Simulation summary

low-density amorphous InGaZnO4 (5.53 g/cm³), Zn atom (bonded to 5 O at 1.91 to 2.43 Å), defect-free, quenched sample 7 by HSE06 on r2SCAN geometries (remark: such values missed their lab check; a learned potential made the glass; the sign means little, as η is near 1) → electric quadrupole interaction constant C_Q(⁶⁷Zn) -27.8 MHz